Calculated properties

Compound	Functional	Remark	Activation barrier from the adsorbed reactant [eV]
reaction Mo((CH3)3CN)(N(CH3)2)2* → Mo(N(CH3)2)2* + (CH3)3CN* on Mo(111)	optB88-vdW//rev-vdW-DF2	the same calculation in rev-vdW-DF2 missed its lab check	0.34